Computed values

compound & symmetry & case & functional & remark & lowest resonant phonon-scattering frequency (sharp or broad, from the scattering phase shifts) [THz] \\
\hline
zinc-blende AlAs & F-43m & B on As's site, neutral, 2 unpaired electrons & r2SCAN + T-matrix & not checked against measurements; leaves out scattering by the defect's spin or reorientation; rough, as its electronic state depends on the k-points; sensitive to a small gap between the defect's levels & 1.0 \\
2H-aluminum nitride & - & point defect La$_{Al}$, charge-neutral & HSE06 (partly with r2SCAN force constants) + T-matrix & not checked against measurements; from a small supercell, whose images affect the defect strongly & 2.7 \\
magnesium oxide (MgO) & Fm$\bar{3}$m & point defect P$_{Mg}$, net charge +1 e & r2SCAN + T-matrix & not checked against measurements; the defect's scattering is probably a little low; a charged defect's resonance can depend on the cell's size & 6.3 \\
3C-silicon carbide & - & point defect In$_{C}$, q = +2, 3 unpaired spins & r2SCAN + T-matrix & not checked against measurements; the defect's scattering is probably a little low; a charged defect's resonance can depend on the cell's size; leaves out scattering by the defect's spin or reorientation & 3.0 \\
wurtzite beryllium oxide & - & point defect As$_{O}$, neutral charge state with 1 unpaired electron & r2SCAN + T-matrix & not checked against measurements; leaves out scattering by the defect's spin or reorientation & 4.5 \\
monoclinic ZrO2 & P21/c & Al on Zr's site, charge -1 & HSE06 (partly with r2SCAN force constants) + T-matrix & not checked against measurements; the defect's scattering is probably a little low; a charged defect's resonance can depend on the cell's size; the host's anharmonic force constants fit less well than usual & 6.7 \\
zinc blende indium arsenide & - & point defect Zr$_{In}$, net charge +1 e & r2SCAN + T-matrix & not checked against measurements; the defect's scattering is probably a little low; a charged defect's resonance can depend on the cell's size; the host's gap nearly or wholly closes in this functional & 2.3 \\
zinc blende Ge$_{0.5}$Si$_{0.5}$ & - & point defect W$_{Si}$, ordered structure, neutral charge state, 2 unpaired electrons & r2SCAN + T-matrix & not checked against measurements; leaves out scattering by the defect's spin or reorientation; the real, disordered material conducts heat much less well & 2.0 \\
c-boron nitride & - & point defect O$_{i}$, net charge -2 e & PBEsol (partly with r2SCAN force constants) + T-matrix & not checked against measurements; the defect's scattering is probably a little low; a charged defect's resonance can depend on the cell's size & 9.6 \\
zinc blende boron arsenide & - & point defect H$_{As}$, neutral, H relaxed off-center & PBEsol (partly with r2SCAN force constants) + T-matrix & not checked against measurements; from a small supercell, whose images affect the defect strongly & 6.7 \\
alpha-germanium & - & point defect Ir$_{Ge}$, neutral charge state with 1 unpaired electron & PBEsol (partly with r2SCAN force constants) + T-matrix & not checked against measurements; leaves out scattering by the defect's spin or reorientation; from a small supercell, whose images affect the defect strongly; the host's gap nearly or wholly closes in this functional; sensitive to a small gap between the defect's levels & 1.5 \\
diamond cubic silicon & - & point defect Ba$_{Si}$, +1 charge state, spin 1/2, Ba relaxed off-center & HSE06 (partly with r2SCAN force constants) + T-matrix & not checked against measurements; leaves out scattering by the defect's spin or reorientation; from a small supercell, whose images affect the defect strongly; rough, as an atom is too loosely held to be harmonic & 0.54 \\
wurtzite zinc oxide & - & potassium at the zinc position, charge state -1 & PBEsol (partly with r2SCAN force constants) + T-matrix & not checked against measurements; the defect's scattering is probably a little low; a charged defect's resonance can depend on the cell's size & 1.8 \\
cubic diamond (carbon) & - & point defect Zn$_{C}$, neutral charge state, spin magnetic moment 2 μ$_B$ & r2SCAN + T-matrix & not checked against measurements; leaves out scattering by the defect's spin or reorientation; rough, as its spin state depends on the k-points & 4.5 \\